DFT results

Calculations on a free-standing HfO$_2$ slab (parent phase: monoclinic P21/c, orientation: (011), cation layers: 8) (H$_2$O adsorbed on both faces, 5 per 37 Å² on each) with r2SCAN+rVV10 (remark: not checked against measurements) yield a mean cation–anion bond length in cation layer 1 (numbered from the surface, average of the two faces) of 2.122 angstrom, a mean cation–anion bond length in cation layer 2 (numbered from the surface, average of the two faces) of 2.118 angstrom, a mean cation–anion bond length in cation layer 3 (numbered from the surface, average of the two faces) of 2.123 angstrom and a mean cation–anion bond length in cation layer 4 (numbered from the surface, average of the two faces) of 2.121 angstrom.

Calculations on a Pbcn Hf$_{0.5}$Zr$_{0.5}$O$_2$ (001) slab in vacuum (6 cation layers) (indexing cell: 5.0 × 5.7 × 5.2 Å, cation order: alternating Hf/Zr planes, H$_2$O coverage: 1 per 28 Å² cell on each face) with r2SCAN+rVV10 (remark: not checked against measurements) yield a mean cation–anion bond length in cation layer 1 (numbered from the surface, average of the two faces) of 2.061 angstrom, a mean cation–anion bond length in cation layer 2 (numbered from the surface, average of the two faces) of 2.086 angstrom and a mean cation–anion bond length in cation layer 3 (numbered from the surface, average of the two faces) of 2.090 angstrom.

Calculations on a free-standing (101) film of 2 cation layers cut from rutile (P42/mnm) TiO2 (bare) with r2SCAN+rVV10 (remark: not checked against measurements) yield a mean cation–anion bond length in cation layer 1 (numbered from the surface, average of the two faces) of 1.861 angstrom.

Calculations on a free-standing ZrO$_2$ slab (parent phase: monoclinic P21/c, orientation: (111), cation layers: 5) (H$_2$O adsorbed on both faces, 3 per 49 Å² on each) with r2SCAN+rVV10 (remark: not checked against measurements) yield a mean cation–anion bond length in cation layer 1 (numbered from the surface, average of the two faces) of 2.141 angstrom, a mean cation–anion bond length in cation layer 2 (numbered from the surface, average of the two faces) of 2.139 angstrom and a mean cation–anion bond length in cation layer 3 (numbered from the surface, average of the two faces) of 2.141 angstrom.

With r2SCAN+rVV10, we obtain for a freestanding SnO$_2$ thin film with (100) surfaces and 6 cation layers derived from the orthorhombic α-PbO$_2$-type structure (Pbcn) (Miller indices referred to a 4.7 × 5.7 × 5.2 Å cell, 2 HF adsorbed per 30 Å² surface cell on each side) (remark: not checked against measurements) a mean cation–anion bond length in cation layer 1 (numbered from the surface, average of the two faces) of 2.042 angstrom, a mean cation–anion bond length in cation layer 2 (numbered from the surface, average of the two faces) of 2.063 angstrom and a mean cation–anion bond length in cation layer 3 (numbered from the surface, average of the two faces) of 2.064 angstrom.

Calculations on a substrate-free film of 3 cation layers cut parallel to (0001) from a wurtzite-type ZnO crystal (P63mc) (bare, faces named by its polarization as cut) with r2SCAN+rVV10 (remark: not checked against measurements; the film left that phase as it relaxed, and what it became depends on the search) yield an avg. bond length (cation layer no. 1 from the +P surface) of 1.873 angstrom, an avg. bond length (cation layer no. 2 from the +P surface) of 1.874 angstrom and an avg. bond length (cation layer no. 3 from the +P surface) of 1.872 angstrom.